Computed values

1. BaSr₅As₃ (No. 2): r²SCAN energy above competing phases 17 meV/atom, cohesive energy 3.30 eV/atom, states at Fermi level 0.12 per eV per atom
2. Mn₃Pd (No. 115): r²SCAN energy above competing phases 4 meV/atom, cohesive energy 3.72 eV/atom, states at Fermi level 0.58 per eV per atom